compound  space group  method  result
monoclinic Na3Pb2PaTe6  C2/m  r2SCAN+rVV10  distance to the next valence band 0.22 eV
tetragonal Zr8Pd3In  P4/mmm  r2SCAN  volume 20.7 Å³ per atom
tetragonal MnGe2O6  P4_2/mnm  r2SCAN+U  magnetisation 0.42 T
monoclinic CaCr3O(PO4)3  P2_1/m  HSE06  sizes of the largest moments within atomic spheres (Cr) 2.48 μB